Computed values

Crystal, Symmetry, Case, Method, Remark, ΔE_sub [eV]
LN-type ZnSnO3, -, "Au atom occupying a Sn lattice site (Au_Sn), 1 in every 8 substituted", GGA-PBEsol, -, 6.34
intermetallic Pt3In2, #194, "Na atom occupying an In lattice site (Na_In) (site 2 of 3), 1 in every 16 substituted", r2SCAN+SOC, doubtful: it includes the strain energy of another functional's geometry, 1.62
Ca2Mg3Ag, P63/mmc, "Pb substituting for Ag, 1 in 6", r2SCAN+SOC, doubtful: it includes the strain energy of another functional's geometry, -0.75
intermetallic TiMo2, #139, "Zr atom occupying a Ti lattice site (Zr_Ti), 1 in every 9 substituted", MACE-MPA-0 (machine-learned potential), -, 0.41
Mo3VS3Te5, P1, "Bi substituting for Mo (site 1 of 3), 1 in 6", mBEEF, doubtful: it includes the strain energy of another functional's geometry, 4.06
PtNiCu2, I4/mmm, "Co substituting for Ni, 1 in 8", GGA-PBEsol, -, 0.36
lithium indium gallium selenide Li2InGaSe4, #82, "Si atom occupying a Ga lattice site (Si_Ga), 1 in every 5 substituted", r2SCAN+rVV10, -, 2.24
D019 MoCo3, -, "Rh atom occupying a Co lattice site (Rh_Co), 1 in every 18 substituted", GGA-PBEsol, -, -0.01